Relaxed structures from a DFT study of HCOOH adsorbed on Rh(111) precovered with 2.5 Me-amd per nm²

They can include metastable forms and reference structures, such as a clean host or a free molecule. Learned potentials proposed many of the starting structures, and made any amorphous part.

A slab (C17H38N8O2Rh100), relaxed in rev-vdW-DF2 with the first 50 atoms held:
165
Lattice="13.4753 0 0 -6.7377 11.67 0 0 0 25" pbc="T T F"
Rh 0 1.556 6
Rh 2.695 1.556 6
Rh 5.39 1.556 6
Rh 8.085 1.556 6
Rh 10.78 1.556 6
Rh -1.347 3.89 6
Rh 1.348 3.89 6
Rh 4.043 3.89 6
Rh 6.738 3.89 6
Rh 9.433 3.89 6
Rh -2.695 6.224 6
Rh 0 6.224 6
Rh 2.695 6.224 6
Rh 5.39 6.224 6
Rh 8.085 6.224 6
Rh -4.043 8.558 6
Rh -1.347 8.558 6
Rh 1.348 8.558 6
Rh 4.043 8.558 6
Rh 6.738 8.558 6
Rh -5.39 10.892 6
Rh -2.695 10.892 6
Rh 0 10.892 6
Rh 2.695 10.892 6
Rh 5.39 10.892 6
Rh 1.348 0.778 8.2
Rh 4.043 0.778 8.2
Rh 6.738 0.778 8.2
Rh 9.433 0.778 8.2
Rh 12.128 0.778 8.2
Rh 0 3.112 8.2
Rh 2.695 3.112 8.2
Rh 5.39 3.112 8.2
Rh 8.085 3.112 8.2
Rh 10.78 3.112 8.2
Rh -1.347 5.446 8.2
Rh 1.348 5.446 8.2
Rh 4.043 5.446 8.2
Rh 6.738 5.446 8.2
Rh 9.433 5.446 8.2
Rh -2.695 7.78 8.2
Rh 0 7.78 8.2
Rh 2.695 7.78 8.2
Rh 5.39 7.78 8.2
Rh 8.085 7.78 8.2
Rh -4.043 10.114 8.2
Rh -1.347 10.114 8.2
Rh 1.348 10.114 8.2
Rh 4.043 10.114 8.2
Rh 6.738 10.114 8.2
Rh 1.349 2.335 10.344
Rh 8.087 4.667 10.345
Rh -0.001 9.336 10.344
Rh 5.391 9.336 10.347
Rh 2.697 0.003 10.373
Rh -1.351 2.342 10.38
Rh 4.047 2.35 10.376
Rh 6.747 2.323 10.373
Rh 9.421 2.325 10.374
Rh -2.677 4.653 10.372
Rh 0.003 4.667 10.373
Rh 2.708 4.66 10.371
Rh 5.393 4.666 10.375
Rh -4.038 7.006 10.352
Rh -1.33 6.994 10.37
Rh 1.344 6.99 10.379
Rh 4.053 6.995 10.377
Rh 6.723 6.996 10.377
Rh 2.692 9.347 10.376
Rh -5.392 9.352 10.38
Rh -2.696 9.35 10.374
Rh -6.723 11.665 10.378
Rh -1.362 11.666 10.377
Rh 1.346 11.668 10.377
Rh 4.033 11.665 10.38
Rh 0.011 1.561 12.511
Rh 2.694 1.576 12.508
Rh 5.39 1.555 12.505
Rh 10.806 1.565 12.509
Rh 1.359 3.881 12.505
Rh 6.76 3.886 12.501
Rh 9.428 3.9 12.513
Rh -2.722 6.231 12.509
Rh 2.68 6.239 12.51
Rh 8.094 6.216 12.519
Rh -4.051 8.523 12.515
Rh -1.354 8.55 12.506
Rh 1.337 8.56 12.507
Rh 4.041 8.563 12.51
Rh 6.736 8.554 12.515
Rh -0.018 10.877 12.506
Rh 5.398 10.889 12.511
Rh 8.096 1.552 12.643
Rh 4.045 3.9 12.646
Rh -0.013 6.224 12.646
Rh -2.699 10.882 12.641
Rh -1.343 3.899 12.65
Rh 5.384 6.222 12.653
Rh -5.377 10.889 12.659
Rh 2.696 10.902 12.655
N 8.17 1.42 14.683
N -1.26 4.055 14.683
N 4.101 4.058 14.685
H 9.52 5.99 14.731
N -0.092 6.072 14.681
N 5.309 6.054 14.688
N -5.172 10.912 14.697
N -2.841 10.853 14.678
N 2.58 11.059 14.695
H 2.756 2.457 14.791
H 10.878 2.45 14.794
H 6.87 3.056 14.786
H 0.682 8.011 14.807
H 6.154 7.964 14.808
H 3.354 9.119 14.818
H -0.778 10.498 14.776
H 6.224 10.742 14.803
H -3.186 7.94 15.02
C 8.798 0.44 15.341
C -0.608 5.025 15.334
C 4.767 5.018 15.337
C -3.999 10.94 15.343
C 7.567 2.51 15.445
C -1.6 10.8 15.449
C 3.443 3.008 15.457
C 11.551 3.014 15.462
C 0.563 7.125 15.454
C 5.962 7.102 15.469
C 3.164 9.977 15.484
C 7.072 10.941 15.48
O 9.69 6.096 15.72
H 8.317 3.24 15.805
H 1.577 6.824 15.783
H 5.408 0.12 15.864
H 0.155 0.263 15.939
H -1.204 2.288 15.886
H 4.167 2.273 15.859
H 6.938 6.774 15.872
C -3.263 7.312 15.942
H 4.131 10.261 15.94
H 6.982 2.14 16.307
H 2.84 3.415 16.288
H 10.938 3.441 16.274
H -0.035 7.429 16.33
H 5.326 7.455 16.301
H 2.482 9.633 16.283
H -1.654 10.061 16.267
H 7.062 10.169 16.27
C 8.927 0.521 16.848
C -0.456 4.947 16.837
C 4.919 4.938 16.842
C -3.964 11.061 16.851
O -2.908 7.675 17.045
H 3.602 0.041 17.164
H 9.845 0.031 17.192
H 8.954 1.562 17.188
H -0.51 3.911 17.19
H 4.831 3.908 17.2
H 5.898 5.322 17.153
H 0.511 5.36 17.151
H -4.891 11.483 17.248
H 8.078 0.025 17.348
H -1.249 5.524 17.342
H -3.8 10.074 17.314
H 4.149 5.54 17.354

A slab (C17H38N8O2Rh100), relaxed in rev-vdW-DF2 with the first 50 atoms held:
165
Lattice="13.4753 0 0 -6.7377 11.67 0 0 0 25" pbc="T T F"
Rh 0 1.556 6
Rh 2.695 1.556 6
Rh 5.39 1.556 6
Rh 8.085 1.556 6
Rh 10.78 1.556 6
Rh -1.347 3.89 6
Rh 1.348 3.89 6
Rh 4.043 3.89 6
Rh 6.738 3.89 6
Rh 9.433 3.89 6
Rh -2.695 6.224 6
Rh 0 6.224 6
Rh 2.695 6.224 6
Rh 5.39 6.224 6
Rh 8.085 6.224 6
Rh -4.043 8.558 6
Rh -1.347 8.558 6
Rh 1.348 8.558 6
Rh 4.043 8.558 6
Rh 6.738 8.558 6
Rh -5.39 10.892 6
Rh -2.695 10.892 6
Rh 0 10.892 6
Rh 2.695 10.892 6
Rh 5.39 10.892 6
Rh 1.348 0.778 8.2
Rh 4.043 0.778 8.2
Rh 6.738 0.778 8.2
Rh 9.433 0.778 8.2
Rh 12.128 0.778 8.2
Rh 0 3.112 8.2
Rh 2.695 3.112 8.2
Rh 5.39 3.112 8.2
Rh 8.085 3.112 8.2
Rh 10.78 3.112 8.2
Rh -1.347 5.446 8.2
Rh 1.348 5.446 8.2
Rh 4.043 5.446 8.2
Rh 6.738 5.446 8.2
Rh 9.433 5.446 8.2
Rh -2.695 7.78 8.2
Rh 0 7.78 8.2
Rh 2.695 7.78 8.2
Rh 5.39 7.78 8.2
Rh 8.085 7.78 8.2
Rh -4.043 10.114 8.2
Rh -1.347 10.114 8.2
Rh 1.348 10.114 8.2
Rh 4.043 10.114 8.2
Rh 6.738 10.114 8.2
Rh -0.008 4.665 10.341
Rh 2.695 9.336 10.335
Rh -4.039 11.668 10.341
Rh 5.396 -0.001 10.369
Rh 1.335 2.325 10.377
Rh 4.057 2.332 10.378
Rh 6.731 2.324 10.377
Rh 9.431 2.325 10.357
Rh 12.128 2.319 10.402
Rh 2.694 4.678 10.376
Rh 5.394 4.677 10.373
Rh 8.093 4.658 10.354
Rh 10.76 4.669 10.407
Rh -1.359 6.995 10.377
Rh 1.363 6.995 10.374
Rh 4.044 7.004 10.371
Rh 6.724 6.995 10.372
Rh 9.431 6.998 10.374
Rh -5.379 9.325 10.368
Rh -2.705 9.329 10.371
Rh -0.006 9.348 10.379
Rh 5.393 9.35 10.371
Rh 1.339 11.669 10.383
Rh 4.052 11.665 10.382
Rh 6.738 11.665 10.373
Rh 2.695 1.545 12.508
Rh 10.784 1.571 12.542
Rh -1.333 3.91 12.506
Rh 1.344 3.888 12.512
Rh 4.029 3.864 12.502
Rh 6.723 3.899 12.498
Rh 0.013 6.227 12.506
Rh 8.057 6.236 12.497
Rh -1.325 8.57 12.507
Rh 1.356 8.563 12.504
Rh 4.039 8.579 12.503
Rh 6.736 8.561 12.499
Rh -5.369 10.886 12.496
Rh -2.711 10.887 12.505
Rh 2.69 10.872 12.502
Rh 5.389 1.547 12.638
Rh 8.118 1.582 12.624
Rh 9.406 3.925 12.573
Rh 5.38 6.225 12.633
Rh -2.682 6.252 12.644
Rh -4.03 8.558 12.642
Rh 0.003 10.904 12.644
Rh 5.395 10.894 12.643
Rh 0.009 1.55 12.652
Rh 2.706 6.222 12.659
C 8.76 2.167 14.534
O 8.893 3.475 14.559
H 9.916 0.552 14.725
N -0.09 1.375 14.689
N 5.434 1.386 14.679
H 7.312 5.752 14.743
N 2.924 6.243 14.7
N 5.256 6.172 14.673
N -2.773 6.407 14.682
N -3.938 8.429 14.682
N -0.172 11.018 14.687
N 5.509 11.007 14.688
O 10.064 1.527 14.774
H 0.662 3.324 14.794
H 4.782 3.367 14.825
H -1.951 4.484 14.784
H 0.843 6.103 14.823
H 4.316 9.289 14.79
H -5.22 10.077 14.793
H 1.13 9.396 14.851
H 8.011 1.74 15.236
C 5.874 0.299 15.324
C 12.864 0.332 15.34
C 4.1 6.256 15.34
C -3.304 7.447 15.333
C 6.505 6.079 15.423
C -4.529 9.519 15.448
C 0.449 2.482 15.474
C 4.818 2.459 15.451
C -2.179 5.323 15.461
C 1.702 6.251 15.498
C 0.348 9.891 15.452
C 4.943 9.904 15.46
H 3.775 2.222 15.74
H -0.432 9.131 15.659
H 6.81 7.057 15.846
H -3.77 10.241 15.809
H -1.232 5.629 15.945
H 5.725 9.238 15.874
H 1.403 2.217 15.969
H 1.544 7.213 16.021
H -0.268 2.837 16.235
H 10.599 4.933 16.222
H 6.454 5.331 16.234
H 1.689 5.435 16.246
H -5.115 9.153 16.312
H 4.299 10.256 16.288
H 5.399 2.704 16.359
H 0.808 10.208 16.406
C 5.574 0.14 16.801
C 12.957 0.283 16.85
C -3.185 7.514 16.842
C 4.114 6.36 16.85
H 4.637 0.645 17.065
H -1.263 10.752 17.068
H 0.386 0.788 17.207
H 5.056 6.784 17.214
H -2.28 7.005 17.19
H 3.295 6.997 17.207
H -3.147 8.552 17.192
H 6.241 10.922 17.217
H 12.089 0.788 17.306
H 3.987 5.369 17.317
H -4.047 7.026 17.327
H 6.373 0.57 17.428

A slab (C17H38N8O2Rh100), relaxed in rev-vdW-DF2 with the first 50 atoms held:
165
Lattice="13.4753 0 0 -6.7377 11.67 0 0 0 25" pbc="T T F"
Rh 0 1.556 6
Rh 2.695 1.556 6
Rh 5.39 1.556 6
Rh 8.085 1.556 6
Rh 10.78 1.556 6
Rh -1.347 3.89 6
Rh 1.348 3.89 6
Rh 4.043 3.89 6
Rh 6.738 3.89 6
Rh 9.433 3.89 6
Rh -2.695 6.224 6
Rh 0 6.224 6
Rh 2.695 6.224 6
Rh 5.39 6.224 6
Rh 8.085 6.224 6
Rh -4.043 8.558 6
Rh -1.347 8.558 6
Rh 1.348 8.558 6
Rh 4.043 8.558 6
Rh 6.738 8.558 6
Rh -5.39 10.892 6
Rh -2.695 10.892 6
Rh 0 10.892 6
Rh 2.695 10.892 6
Rh 5.39 10.892 6
Rh 1.348 0.778 8.2
Rh 4.043 0.778 8.2
Rh 6.738 0.778 8.2
Rh 9.433 0.778 8.2
Rh 12.128 0.778 8.2
Rh 0 3.112 8.2
Rh 2.695 3.112 8.2
Rh 5.39 3.112 8.2
Rh 8.085 3.112 8.2
Rh 10.78 3.112 8.2
Rh -1.347 5.446 8.2
Rh 1.348 5.446 8.2
Rh 4.043 5.446 8.2
Rh 6.738 5.446 8.2
Rh 9.433 5.446 8.2
Rh -2.695 7.78 8.2
Rh 0 7.78 8.2
Rh 2.695 7.78 8.2
Rh 5.39 7.78 8.2
Rh 8.085 7.78 8.2
Rh -4.043 10.114 8.2
Rh -1.347 10.114 8.2
Rh 1.348 10.114 8.2
Rh 4.043 10.114 8.2
Rh 6.738 10.114 8.2
Rh 1.35 2.333 10.343
Rh 9.434 2.334 10.347
Rh 6.738 7.004 10.345
Rh 0 9.333 10.344
Rh 2.699 0.003 10.37
Rh 5.379 0.003 10.376
Rh -1.346 2.346 10.382
Rh 4.044 2.347 10.37
Rh 6.737 2.343 10.378
Rh -2.681 4.655 10.376
Rh 0.003 4.668 10.375
Rh 2.711 4.665 10.371
Rh 5.391 4.671 10.374
Rh 8.069 4.659 10.383
Rh -4.035 7 10.355
Rh -1.331 6.994 10.368
Rh 1.338 6.992 10.376
Rh 4.04 7.014 10.374
Rh 2.695 9.332 10.377
Rh 5.378 9.328 10.375
Rh -5.391 9.354 10.376
Rh -2.695 9.352 10.378
Rh -6.729 11.661 10.378
Rh 1.36 11.66 10.373
Rh 4.034 11.664 10.381
Rh 5.393 1.535 12.507
Rh 8.09 1.548 12.507
Rh 0.011 1.562 12.512
Rh 2.693 1.572 12.506
Rh 10.782 1.561 12.517
Rh 1.362 3.878 12.501
Rh 9.427 3.887 12.512
Rh -2.721 6.231 12.51
Rh 2.695 6.225 12.504
Rh 5.399 6.243 12.505
Rh 8.085 6.232 12.527
Rh -4.051 8.525 12.519
Rh 1.327 8.548 12.508
Rh 6.748 8.546 12.513
Rh -1.354 8.554 12.508
Rh -0.002 10.882 12.502
Rh 5.412 10.912 12.506
Rh 4.049 3.886 12.641
Rh -0.01 6.225 12.643
Rh 4.047 8.566 12.64
Rh -5.38 10.889 12.649
Rh -2.7 10.882 12.642
Rh -1.345 3.902 12.661
Rh 6.731 3.881 12.655
Rh 2.706 10.884 12.657
N 6.523 3.835 14.692
N 4.189 3.857 14.68
N -1.234 4.083 14.696
N -0.104 6.122 14.68
H 9.655 6.381 14.724
N 3.974 8.694 14.682
N 2.778 10.697 14.696
N -5.19 10.902 14.685
N -2.863 10.992 14.675
H 8.211 0.657 14.818
H 11.02 2.391 14.806
H 8.59 3.542 14.81
H 2.115 3.577 14.774
H 4.753 6.755 14.786
H 0.65 8.076 14.767
H 6.254 10.433 14.834
H -0.798 10.704 14.827
H -3.189 8.372 15.034
C 5.354 3.896 15.338
C -0.627 5.085 15.343
C 3.434 9.725 15.341
C -4.028 11.081 15.325
C 2.947 3.851 15.446
C 0.487 7.219 15.445
C 4.626 7.633 15.443
C -1.624 11.106 15.44
C 8.865 0.07 15.485
C 11.611 3.029 15.485
C 7.749 3.778 15.483
C 7.052 10.86 15.464
H 5.362 0.492 15.668
O -3.625 6.475 15.711
H -0.02 0.2 15.774
H 5.634 7.924 15.796
H 9.591 0.772 15.935
H 2.712 4.847 15.868
H 1.477 6.945 15.86
C -3.197 7.723 15.944
H -1.118 2.374 15.975
H 7.982 4.742 15.969
H 10.928 3.438 16.25
H 7.708 2.985 16.253
H 2.964 3.108 16.265
H 4.02 7.311 16.309
H -0.171 7.56 16.262
H 1.494 11.318 16.287
H 7.152 10.221 16.36
H -1.663 10.52 16.374
C 5.353 4.009 16.849
C 3.571 9.796 16.848
C -4.022 11.388 16.807
C -0.545 5.058 16.853
H 3.52 0.426 17.044
O -2.843 8.092 17.046
H 1.769 0.163 17.126
H -0.542 4.031 17.235
H 4.453 4.518 17.21
H 6.225 4.57 17.202
H 0.367 5.551 17.208
H 4.498 9.318 17.184
H 3.582 10.835 17.195
H 5.386 3.012 17.321
H -1.407 5.586 17.294
H 2.73 9.287 17.349
H -3.844 10.473 17.396
